InAlP2 (space group P-4m2) with 12.5% of the In atoms replaced by Ge (1.4×10²¹ cm⁻³), ordered alloy, periodic array of neutral dopants, at the undoped r2SCAN lattice, site symmetry -42m | r2SCAN (remark: not checked against measurements) | interatomic distance from Ge averaged over its first nearest neighbors (1NN): 2.461 Å | deviation of the germanium position from the ideal site: 0.00 Å | supercell magnetic moment per dopant atom: 0.89 μB | mean nearest-neighbour distance at the substitution site in the pristine host: 2.538 Å